r2SCAN+rVV10//rev-vdW-DF2 gives the dissociation step *Al(CH3)F → *AlF + *CH3 on the (110) facet of IrAl terminated by both Al and Ir (remark: this method puts whole depositions too far uphill) a reaction energy (each species adsorbed separately) of 0.03 eV.
optB88-vdW//r2SCAN+rVV10 gives the reaction MoCl5 → MoCl4* + Cl* at a full inhibitor layer of butylphosphonic acid (bound by BuPO3H2 → PC4H10O3* + ½ H2; 5.4 per nm²) on W (110), bare (1.48 nm² supercell) (remark: not checked against measurements; a product has no bond to the surface, and might desorb; other bonds change too) a reaction energy (from the separated reactants to the adsorbed products) of -1.37 eV.
r2SCAN on r2SCAN+rVV10 geometries predicts that the reaction Si-N + NH3 → Si-NH2 + H-N of one molecule with one Si-N bond in amorphous hydrogenated silicon carbonitride (a-SiCN:H) containing 21 at.% hydrogen (Si46N32C26H28 model) (attack at Si bearing 3 N and 1 C, one 1.81 Å bond chosen as representative, leaving N attached to 3 Si with its other bonds 113° and 121° from it) (remark: the same calculation in r2SCAN+rVV10 missed its lab check on reaction energies; the glass is a bond-switching model; other bonds change too; this glass's gap and easiest reactions may be those of defects) has a reaction energy (from the free gas and the empty glass, negative if favourable) of 2.01 eV.
rev-vdW-DF2 on r2SCAN+rVV10 geometries gives the reaction Si-O + NH3 → Si-NH2 + H-O of one molecule with one Si-O bond in amorphous SiOCN with 11% H (modelled as Si40O40N18C10H14) (at one 1.62 Å bond picked as typical, with the attacked Si bonded to 3 O and 1 N, and the leaving O to 2 Si at an angle of 120° to the bond) (remark: the same calculation in r2SCAN+rVV10 missed its lab check on reaction energies; the glass is a bond-switching model; the attacked bond doesn't fully break) a reaction energy (from the free gas and the empty glass, negative if favourable) of 1.58 eV.